Calculated properties

SevenNet-l3i5 (machine-learned potential) gives MoCrCN in P3m1, #156 a lowest zone-center optical phonon frequency (negative if imaginary) of 123.2 1/cm.